## Al4NPAs2 in P-42m, tetragonal
PET-MAD-S 1.6 (machine-learned potential) results
lowest optical phonon at the zone centre (negative if imaginary): 122.3 cm⁻¹

## Ba2Au2Sn in Immm
r2SCAN results
lowest optical phonon at the zone centre (negative if imaginary): 52.43 cm⁻¹